Computed values

PET-OMat-S (machine-learned potential) run on SrCaGe (space group F-43m) finished: minimum optical phonon frequency ω_min at the Γ point (imaginary modes negative) = 131.7 cm⁻¹
vdW-DF2 run on PbCl2 (space group P21/m, No. 11), biaxially strained by +1.5% in the (100) plane, cell otherwise fixed finished: minimum optical phonon frequency ω_min at the Γ point (imaginary modes negative) = 37.75 cm⁻¹
PET-OMAD-S (machine-learned potential) run on InAl3As2Sb2 (space group R3m, No. 160), at 6 gigapascals finished: minimum optical phonon frequency ω_min at the Γ point (imaginary modes negative) = 30.32 cm⁻¹
EAM (force field) run on MoPt2Ni (space group P4/mmm, No. 123) finished: minimum optical phonon frequency ω_min at the Γ point (imaginary modes negative) = 71.35 cm⁻¹
r²SCAN run on LiCu3TiTe4 (space group P-43m) finished: minimum optical phonon frequency ω_min at the Γ point (imaginary modes negative) = 59.90 cm⁻¹, mean electronic dielectric constant ε_∞ = 8.429, isotropically averaged refractive index n(λ → ∞) = 2.903, optical birefringence (extraordinary minus ordinary) = 0.000
MACE-MPA-0 (machine-learned potential) run on CaScNi2Al4 (space group Amm2, No. 38) finished: minimum optical phonon frequency ω_min at the Γ point (imaginary modes negative) = 132.2 cm⁻¹
r²SCAN run on InGaBAlP4 (space group Pm, No. 6) finished: minimum optical phonon frequency ω_min at the Γ point (imaginary modes negative) = 67.44 cm⁻¹
SG4 run on In2GaAsSb2 (space group P3m1, No. 156), -1.5% isotropic strain within the (0001) plane finished: minimum optical phonon frequency ω_min at the Γ point (imaginary modes negative) = 19.52 cm⁻¹
GGA-PBEsol run on HfO2 (space group P42/nmc), -2.4% biaxial strain in the (001) plane finished: minimum optical phonon frequency ω_min at the Γ point (imaginary modes negative) = 115.4 cm⁻¹, mean phonon thermal conductivity κ_ph at a temperature of 300 K = 7.718 W/(m·K), lattice thermal conductivity perpendicular to the c axis at 300 K = 8.722 W/(m·K), c-axis component of the lattice thermal conductivity tensor at 300 K = 5.711 W/(m·K), orientation-averaged phonon thermal conductivity at 300 K for isotopically pure material = 7.731 W/(m·K); vs lab value: unstrained HfO2 (monoclinic, P21/c): thermal conductivity = 1.67 W/(m K) (311 K); unstrained HfO2 (phase not stated): thermal conductivity = 1.14 W/(m K) (298 to 698 K), thermal conductivity = 1.67 W/(m K) (311 K)
r²SCAN run on In4P3Sb (space group R3m, No. 160) finished: minimum optical phonon frequency ω_min at the Γ point (imaginary modes negative) = 33.23 cm⁻¹
PET-OMat-S (machine-learned potential) run on Cd2GaPN4 (space group Pmn21, No. 31), fixed Cd2InPN4 cell finished: minimum optical phonon frequency ω_min at the Γ point (imaginary modes negative) = 73.66 cm⁻¹
GGA-PBEsol run on ZnGaPO (space group Pca21) finished: minimum optical phonon frequency ω_min at the Γ point (imaginary modes negative) = 79.08 cm⁻¹
PET-OMat-S (machine-learned potential) run on Ge5C3 (space group Cm, No. 8), +2% isotropic strain within the (001) plane finished: minimum optical phonon frequency ω_min at the Γ point (imaginary modes negative) = 80.63 cm⁻¹
PET-MAD-S 1.6+D3(BJ) (machine-learned potential) run on beta-V2O5 finished: minimum optical phonon frequency ω_min at the Γ point (imaginary modes negative) = 97.18 cm⁻¹
r²SCAN run on TaVPt6 (space group Cmmm, No. 65), +0.8% isotropic strain within the (001) plane finished: minimum optical phonon frequency ω_min at the Γ point (imaginary modes negative) = 54.77 cm⁻¹
GGA-PBEsol run on Rb3AgBr2 (space group I4/mmm) finished: minimum optical phonon frequency ω_min at the Γ point (imaginary modes negative) = 22.38 cm⁻¹, mean electronic dielectric constant ε_∞ = 3.500, isotropically averaged refractive index n(λ → ∞) = 1.871